Computed values

When ordered Ti₀.₅Hf₀.₅VN₂ [P3m1] is calculated with PBEsol, the electronic DOS in a window of about ±0.2 eV centered on the Fermi energy is 0.539 states/eV per atom, the polycrystalline shear modulus in the Voigt-Reuss-Hill approximation is 70.02 GPa, the Young's modulus (Voigt–Reuss–Hill average) is 191.5 GPa, the c11 is 324.1 GPa, the c12 is 276.1 GPa and the c13 is 108.4 GPa.

When Sr₂Cu₃O₅ [Cmmm] is calculated with HSE06, the enthalpy of formation is -1.42 eV per atom.